the reaction AlHBr2* → AlBr2* + H* on W(110) was studied in RPBE//rev-vdW-DF2, where its activation energy from the adsorbed reactant equals 0.22 eV and its ETS relative to the gas-phase reactant equals -1.81 eV.
Within HSE06 ΔSCF on r²SCAN geometries, the N-N pair (N_{O}–N_{O}) in beta-Ga₂O₃ (space group C2/m) (charge +2, on the O site with 3 Ga at 1.84 to 1.94 Å, atom: O with 4 Ga at 1.91 to 2.07 Å, 3.2 Å from the defect) (remark: such values missed their lab check) is found to have an O 1s core-level shift relative to the same site in the perfect crystal of 0.91 eV and an O 1s core-level binding energy shift relative to the average over O sites in the perfect crystal of 1.01 eV.
the reaction OH* → H* + O* on Al-terminated RuAl(100) precovered with 20.5 O per nm² (1.07 nm² surface supercell) was studied in rev-vdW-DF2 (remark: the layer has a lower arrangement that the search missed; the barrier may be too high, as the path starts above the reactants' lowest state; the saddle has no imaginary mode on a rigid slab; the surface itself rearranges; may include a further rebuilding of the surface), where its breaking O-H bond distance at the TS equals 1.12 Å, its net Bader charge of the adsorbate at the transition state equals -0.97 e and its ZPE correction to Ea,fwd equals -0.12 eV.
Within r²SCAN+rVV10, a surface Mo atom (bonded to 10 Mo, and to 2 C of the adsorbate; 0.1 Å above the adsorbate-free surface's top heavy atom; one of 3 alike) beside the adsorbed product of the step RuCp2 → Ru(C5H5)* + C5H5* on adsorbate-free Mo (110) facet (θ = 0.89 nm⁻²) (remark: the product may have lower forms) is found to have a smallest bonded Mo–Mo distance of 2.70 Å, a largest bonded Mo–Mo distance of 3.25 Å, a shortest surface–adsorbate Mo–C distance of 2.39 Å and a largest Mo(surface)–C(adsorbate) bond distance of 2.56 Å.
Within r²SCAN+rVV10, Be and Zr co-doped wurtzite GaN (16.7% and 16.7% of cation sites, respectively) (relaxed lattice parameters and positions (zero stress), one Ga₃₂Be₈Zr₈N₄₈ SQS, no configurational averaging) (remark: not checked against measurements) is found to have a c-axis longitudinal speed of sound under open-circuit conditions of 7.41 km s⁻¹.
Within harmonic transition-state theory on rev-vdW-DF2, the reaction Ni(CH2CHCH2)(Cp)* → Ni(cyclo[CCHCHCHCH])(CH2CHCH2)* + H* on Al/Ni-terminated NiAl(110) precovered with 0.6 Ni(Cp) per nm² (1.64 nm² surface supercell) (remark: this method missed its lab check on clean surfaces' barriers; DFT didn't follow the whole path) is found to have a log10 of the forward rate coefficient in s⁻¹ at 200 °C of 4.8, a log10 of the forward rate coefficient in s⁻¹ at 300 °C of 6.1, a log10 of the forward rate coefficient in s⁻¹ at 400 °C of 7.1, a log10 kb (s⁻¹ per site, unit coverages) at 300 °C of -1.1 and a log10 of the reactive sticking probability at 300 °C, assuming no blocking by the layer of -5.0.
Within r²SCAN, an O atom (bonded to 3 In and 1 Ga; to 2 In and 1 Ga without the defect; 2.70 Å from the defect) at an O vacancy (charge 0; the missing O was bonded to 3 In and 1 Ga; nearest metals In at 1.5 Å, In at 1.9 Å, Ga at 2.4 Å, In at 2.8 Å and Zn at 3.2 Å) in amorphous 2:1:1 indium-gallium-zinc oxide (remark: such values missed their lab check; a learned potential made the glass; includes a lasting rearrangement of the glass) is found to have a ¹⁷O QCC (C_Q) of 2.54 MHz and an EFG asymmetry parameter η of 0.21.
Within HISS, a Sb-on-Ga substitution (Sb_{Ga}) in alpha-GaN (overall spin moment 1 μB when the defect charge is +1, 0 μB when it is 0) (remark: one vibration describes it poorly; such values missed their lab check) is found to have a Huang–Rhys factor for lattice relaxation after the charge-state change 0 → +1, evaluated in charge state +1 of 41, an effective vibrational quantum ħΩ at charge +1 along the generalized coordinate Q between charge states +1 and 0 of 35 meV, a Huang–Rhys factor for lattice relaxation after the charge-state change +1 → 0, evaluated in charge state 0 of 25, an effective vibrational quantum ħΩ at charge 0 along the generalized coordinate Q between charge states +1 and 0 of 34 meV and a luminescence band width at 0 K for capture of a hole by the defect with charge 0 of 0.48 eV.
gaseous SiMe2(NMe2) (name: (dimethylamido)dimethylsilicon) was studied in binary-encounter-Bethe (BEB) theory on Hartree-Fock orbitals with an ωB97M-V threshold (remark: not checked against measurements), where its 8 eV total electron ionisation (EI) cross-section equals 0.379 Å², its 10 eV total electron ionisation (EI) cross-section equals 0.824 Å², its 12 eV total electron ionisation (EI) cross-section equals 1.39 Å², its 15 eV total electron ionisation (EI) cross-section equals 2.70 Å², its 20 eV total electron ionisation (EI) cross-section equals 6.43 Å² and its 30 eV total electron ionisation (EI) cross-section equals 11.9 Å².
An N atom (bonded to 2 H and N, and to Ru of the surface; one of 2 alike) of intact adsorbed N2H4 on bare Ru(0001) (coverage 0.99 per nm²) was studied in r²SCAN ΔSCF on r²SCAN+rVV10 geometries (remark: not checked against measurements), where its N 1s core-level shift relative to N bonded to 2 H and one N in gas-phase N₂H₄ after adding the work function of the adsorbate-free surface equals 0.14 eV, its N 1s BE shift due to initial-state effects (reference: N attached to 2 H and one other N in an isolated N₂H₄ molecule, after addition of the work function of the surface without adsorbate) equals 3.90 eV and its final-state contribution ΔE_final to the N 1s BE shift from N bonded to 2 H and N in gaseous N₂H₄ (vacuum-referenced by adding the adsorbate-free surface's work function) equals -3.76 eV.
The reaction O-H* + Ru(chd)(CO)3 → O-Ru(CO)3(chd·H)* (Ru(chd)(CO)3 = tricarbonyl(1,3-cyclohexadiene)ruthenium) at a full inhibitor layer of trimethoxy(propyl)silane (bound by Si(nPr)(OMe)3 + H* → SiC5H13O2* + CH4O; 2.8 per nm²), less one molecule per cell, on OH-terminated amorphous SiO₂ (4.1 OH nm⁻²) (10 Pa gas pressure, 1.45 nm² cell) was studied in transition-state theory on ωB97M-V//r²SCAN+rVV10 (remark: not checked against measurements; one patch of a glass that a learned potential made; the slab has a lower form; with estimated vibrations), where its log10 of the forward rate constant from the adsorbed state (s⁻¹) at 250 °C equals -0.9.
the isolated neutral Mn–W diatomic system (lowest electronic state found, unrestricted calculation) was studied in scalar-relativistic PBE0 (remark: unlike r2SCAN's), where its twice the total spin projection (2S_z) at 0.7 Å equals 1.
B on Ga's site in zinc-blende GaP (space group F-43m) (neutral, 1e20 defects/cm³, 300 K, relaxation-time approximation) was studied in HSE06 (partly with r²SCAN force constants) + T-matrix and Boltzmann transport (remark: the same calculation in r2SCAN missed its lab check), where its cut-off frequency below which phonon modes account for 50% of the lattice heat conduction equals 1.9 THz and its MFP below which phonons contribute 50% of the lattice thermal conductivity equals 680 nm.
A Si atom (in Cl2Si; bonded to 2 Cl, and to O and Ir of the surface) of reacted SiHCl3 (split into Cl2Si (on Ir and O), H (on O) and Cl (on Ir)) on (2×2)-O_fcc/Ir(111) at θ_O = 0.25 (θ = 0.98 nm⁻²) was studied in PBEsol ΔSCF on r²SCAN+rVV10 geometries (remark: its lab check passed, but had no case like this; other products may be lower), where its Si 2p3/2 core-level binding energy relative to EF (calibrated against one experimental peak) equals 101.35 eV.
Within PW6B95-D3(BJ)//ωB97X-D3(BJ), the gas-phase reaction Ru(EtCp)(dmpd) + Si(NH2)4 → Ru(NHSi(NH2)3)(EtCp) + Hdmpd (second reactant: a molecular model of an amino group; surface modeled: silicon nitride; Hdmpd: 2,4-dimethyl-1,3-pentadiene, dmpd: 2,4-dimethylpentadienyl) (remark: not checked against measurements; the new group bends back onto the metal, which a surface may not allow) is found to have a H(products) − H(reactants) at 298 K of 119.9 kJ/mol.
gaseous ZnCl2(NHMe2) (name: dichloro(dimethylamine)zinc) was studied in binary-encounter-Bethe (BEB) theory on Hartree-Fock orbitals with an ωB97M-V threshold (remark: not checked against measurements), where its k_ion (Maxwellian electrons, kBT = 2 eV) equals 4e-16 m³/s, its k_ion (Maxwellian electrons, kBT = 3 eV) equals 3.4e-15 m³/s, its k_ion (Maxwellian electrons, kBT = 5 eV) equals 2.2e-14 m³/s and its k_ion (Maxwellian electrons, kBT = 10 eV) equals 1.1e-13 m³/s.
aqueous Si-O hydrolysis of low-k OSG (cluster model Si(CH₃)₃-OSiH₃) (model with 3 extra explicit waters, reacting directly in pure water without forming an adduct) was studied in PBE0-D3(BJ)/SMD//B3LYP-D4 (remark: this method missed its lab check), where its overall free-energy barrier ΔG‡ (25 °C, largest climb from the reactants or any earlier minimum) equals 147.3 kJ/mol and its lg(k/s⁻¹) per bond from Eyring theory in pure H2O at 25 °C equals -13.0.
An O atom (neighbours Ga at 1.83 Å (which has 4 O), Zn at 1.92 Å (4 O), Zn at 1.98 Å (4 O)) in amorphous In-Ga-Zn oxide (In:Ga:Zn = 1:1:4) (defect-free, quenched sample 2, 1 eV broadening, energy scale calibrated to ZnO's measured peak) was studied in r²SCAN with a full core hole (remark: not checked against measurements; a learned potential made the glass), where its O K-edge absorption cross section at the 1st of 2 peaks equals 1.31 Mb and its cross section at the 2nd of 2 maxima in the O K-edge NEXAFS equals 0.92 Mb.
Within r²SCAN+rVV10//rev-vdW-DF2, the reaction Si2Cl6(g) → 1/2 Si(s) + 3/2 SiCl4(g) (remark: not checked against measurements) is found to have a ZPE-uncorrected reaction energy (electronic energies only) of -0.16 eV, a Gibbs free energy of reaction at 200 °C and 1 bar partial pressure of each gas of -0.42 eV, a Gibbs free energy of reaction at 300 °C and 1 bar partial pressure of each gas of -0.46 eV and a Gibbs free energy of reaction at 400 °C and 1 bar partial pressure of each gas of -0.51 eV.
A Hf atom (bonded to 6 O at 1.95 to 2.39 Å and 1 H at 1.97 Å; bonded to the added H; 1.4 Å into the orthorhombic Hf0.5Zr0.5O2 from the interface) at interstitial H (charge -1; 1.1 Å into the orthorhombic Hf0.5Zr0.5O2 from the interface) in a stack of amorphous SiO₂ with an orthorhombic Hf₀.₅Zr₀.₅O₂(100) overlayer was studied in r²SCAN ΔSCF on HSE06 geometries (remark: atoms' shifts narrowly missed their lab check; one small model of the interface; the alloy is an ordered stand-in; the frozen core made Hf's shifts 21% too large in test molecules), where its Hf 4f CLS vs. the same atom with the defect absent equals -0.43 eV.
Fe (space group Im3̄m) (under (112)[1̄1̄1] shear, all other stress components relaxed) was studied in PBEsol, where its total magnetic moment per 1-atom cell at 0% shear strain equals 2.1 μ_B, its total magnetic moment per 1-atom cell at 1.4% shear strain equals 2.1 μ_B, its total magnetic moment per 1-atom cell at 3.5% shear strain equals 2.1 μ_B, its total magnetic moment per 1-atom cell at 7% shear strain equals 2.11 μ_B, its total magnetic moment per 1-atom cell at 10.5% shear strain equals 2.13 μ_B and its total magnetic moment per 1-atom cell at 14% shear strain equals 2.16 μ_B.
Within CCSD(T)//ωB97X-D3(BJ), the gas-phase ion-pair process e⁻ + ZrF₃(OH) → ZrF₃⁺ + OH⁻ + e⁻ (remark: not checked against measurements) is found to have a 0 K thermochemical threshold energy of 11.75 eV.
Within r²SCAN+rVV10, the reaction C4H4N* + H2O → pyrrole + OH* at a full inhibitor layer of pyrrole (bound by pyrrole → C4H4N* + ½ H2; 4.0 per nm²) on bare (111) face of copper (1.48 nm² surface unit cell) is found to have a ZPE contribution to the energy of the transition state measured from the separated reactants of 0.00 eV.
A Rh-on-Ga substitution (Rh_{Ga}) in InGaZnO₄ (space group P2/m) (ordered-cation model, N↑ − N↓ equivalent to 2 μB at q = 0 and 1 μB at q = -1) was studied in DD-r²SCAN (remark: such values missed their lab check), where its lattice relaxation energy in charge state 0, starting from the relaxed structure of charge state -1 equals 1.05 eV, its Huang–Rhys factor for lattice relaxation after the charge-state change -1 → 0, evaluated in charge state 0 equals 37, its effective vibrational quantum ħΩ at charge 0 along the generalized coordinate Q between charge states 0 and -1 equals 24 meV, its lattice relaxation energy in charge state -1, starting from the relaxed structure of charge state 0 equals 1.05 eV, its Huang–Rhys factor for lattice relaxation after the charge-state change 0 → -1, evaluated in charge state -1 equals 37 and its effective vibrational quantum ħΩ at charge -1 along the generalized coordinate Q between charge states 0 and -1 equals 24 meV.